When the electron-induced loss of a singly charged fluorine cation from gas-phase SiF₃(NH₂) leaving neutral SiF₂(NH₂) and 2 free electrons is calculated with CCSD(T)//ωB97X-D3(BJ) (remark: not checked against measurements), the thermochemical threshold at 0 K is 24.42 eV.
When NO₂⁺ formation from gas-phase NO₃ (e⁻ + NO₃ → NO₂⁺ + O + 2e⁻) (parent molecule: the neutral radical of the nitrato ligand) is calculated with B2GP-PLYP-D3(BJ)//ωB97X-D3(BJ) (remark: not checked against measurements), the thermochemical threshold at 0 K is 11.40 eV.
When the gas-phase dissociative electron attachment e⁻ + Si(NEt2)(OMe)3 → Si(NEt2)(OMe)2⁻ + OCH3 is calculated with ωB97M-V//ωB97X-D3(BJ) (remark: not checked against measurements), the thermochemical threshold at 0 K is 3.87 eV.
We ran B2GP-PLYP-D3(BJ)//ωB97X-D3(BJ) on the gas-phase ion-pair formation e⁻ + As(NMe2)2 → As(NMe2)⁺ + NMe2⁻ + e⁻ (remark: not checked against measurements; spin-contaminated) and found that its thermochemical threshold at 0 K is 8.72 eV.
When the gas-phase ion-pair formation e⁻ + ZrF(NMe2)2 → Zr(NMe2)2⁺ + F⁻ + e⁻ is calculated with B2GP-PLYP-D3(BJ)//ωB97X-D3(BJ) (remark: not checked against measurements), the thermochemical threshold at 0 K is 8.96 eV.
When the gas-phase dissociative ionization e⁻ + Ti(NMe2)2(OH)2 → Ti(NMe2)2(OH) + OH⁺ + 2 e⁻ is calculated with r2SCAN-D4//ωB97X-D3(BJ) (remark: not checked against measurements), the thermochemical threshold at 0 K is 17.89 eV.
When the gas-phase ion-pair formation e⁻ + Rh(hfac)(C2H4) → Rh(C2H4)⁺ + hfac⁻ + e⁻ (hfac: hexafluoroacetylacetonato) is calculated with r2SCAN-D4//ωB97X-D3(BJ) (remark: not checked against measurements), the thermochemical threshold at 0 K is 7.11 eV.
When the gas-phase ion-pair formation e⁻ + HNEt2 → CH3CHNHCH2CH3⁺ + H⁻ + e⁻ (parent molecule: diethylamine) is calculated with ωB97M-V//ωB97X-D3(BJ) (remark: not checked against measurements), the thermochemical threshold at 0 K is 8.26 eV.
We ran r2SCAN-D4//ωB97X-D3(BJ) on the gas-phase dissociative ionization e⁻ + Se(OEt) → Se⁺ + OEt + 2 e⁻ (remark: not checked against measurements; a structure keeps a stray imaginary mode) and found that its thermochemical threshold at 0 K is 12.11 eV.
When the gas-phase dissociative electron attachment e⁻ + ZrCl3(OtBu) → ZrCl2(OtBu) + Cl⁻ is calculated with B2GP-PLYP-D3(BJ)//ωB97X-D3(BJ) (remark: not checked against measurements), the thermochemical threshold at 0 K is 1.56 eV.
We ran r2SCAN-D4//ωB97X-D3(BJ) on gas-phase negative ion formation via e⁻ + N₂O → NO⁻ + N (parent molecule: nitrous oxide) (remark: not checked against measurements) and found that its thermochemical threshold at 0 K is 4.84 eV.
When the gas-phase dissociative electron attachment e⁻ + SiMe3(Me-amd) → SiMe2(Me-amd)⁻ (rearranged) + CH3 (Me-amd: N,N'-dimethylacetamidinato) is calculated with B2GP-PLYP-D3(BJ)//ωB97X-D3(BJ) (remark: not checked against measurements), the thermochemical threshold at 0 K is 2.75 eV.